| Formula | Symmetry | System | Theory | Result |
|---|---|---|---|---|
| FeOCl-type ZrNBr | - | T = 300 K | r²SCAN+rVV10 | percentage ratio of third-order to harmonic forces under classical thermal sampling 13; four-phonon percentage of the total scattering rate of heat-carrying phonons 19; percentage of lattice thermal conductivity from wave-like tunnelling 1 |
| Ga2Al2GeO8 | C2/m | at 600 K | r2SCAN meta-GGA | percentage ratio of third-order to harmonic forces under classical thermal sampling 18; four-phonon percentage of the total scattering rate of heat-carrying phonons 6; percentage of lattice thermal conductivity from wave-like tunnelling 6 |
| Mg₅NiO₆ (magnesium nickel oxide) | C2/m | T = 600 K | r²SCAN+U | percentage ratio of third-order to harmonic forces under classical thermal sampling 19; four-phonon percentage of the total scattering rate of heat-carrying phonons 12 |
| fergusonite-type EuTaO₄ | - | T = 600 K | r2SCAN meta-GGA | percentage ratio of third-order to harmonic forces under classical thermal sampling 21; four-phonon percentage of the total scattering rate of heat-carrying phonons 10; percentage of lattice thermal conductivity from wave-like tunnelling 17 |